Calculated properties

Ba2FePdO6 (space group Fm-3m) by r2SCAN+U → normalized volume derivative of the magnetic moment, (V/M)(dM/dV) 0.14, modulus of hydrostatic compression 153 GPa
Sc5Mg4Co2 (space group Pbam) by DFT (r2SCAN) → Sc–Co nearest-neighbor distance 2.54 Å, Mg–Co nearest-neighbor distance 2.71 Å, Sc–Mg nearest-neighbor distance 3.08 Å
LaAu5 (space group F-43m) by DFT (r2SCAN) → cell volume per atom 20.4 Å3/atom
K3NaPa2Te6 (space group C2/m) by r2SCAN+rVV10 shifted to the HSE06 gap → RI (λ = 589 nm, ⊥ ab plane) 2.29, refractive index n along [010] at λ = 589 nm 2.44, real part of the refractive index for E ∥ a at 589 nm 2.45
Ti4FeRh5 (space group P4/mmm) by DFT (r2SCAN) → Fe magnetic moment 3.20 Bohr magnetons
CuWO4 (space group P21/c) by DFT (r2SCAN) → E_above_hull 94 meV per atom, cohesive energy (E_coh) 5.58 eV/atom, density ρ 7.86 g/cc, SOC-corrected formation energy -1.697 eV/atom; vs experiment: CuWO4 (P-1): density 7.5 g/cm³ (298 K), formation enthalpy -1105 kJ/mol (298 K)
Ti6BAs2 (space group P-62m) by DFT (r2SCAN) → 11 component of the elastic stiffness tensor in Voigt notation 307 GPa, 12 component of the elastic stiffness tensor in Voigt notation 94.6 GPa, 13 component of the elastic stiffness tensor in Voigt notation 93.1 GPa, 33 component of the elastic stiffness tensor in Voigt notation 240 GPa, 44 component of the elastic stiffness tensor in Voigt notation 116 GPa
RbErO2 (space group R-3m) by r2SCAN shifted to the HSE06 gap → index of refraction at 589 nm for light polarized perpendicular to the c-axis 1.87, refractive index nc at 589 nm 1.81
EuPd3 (space group Pm-3m) by DFT (r2SCAN) → magnetic moment 0.00 μB per atom
Bi3Te2Se (space group P-3m1) by r2SCAN+rVV10 → total solar absorptance of an opaque surface 43 %, daylight transmittance of a 10 nm film 8 %, energy width ΔE of the hyperbolic window 0.00 eV, average interband contribution to Im(ε) in the 800–2500 nm range 14
Ti5Mn4 (space group P-3m1) by DFT (r2SCAN) → Ti 3d contribution to N(EF) in states per eV per Ti atom 0.67, Mn 3d contribution to N(EF) in states per eV per Mn atom 0.71
SrZnSn2 (space group P21/m) by DFT (r2SCAN) → DOS at the Fermi level 0.23 per eV per atom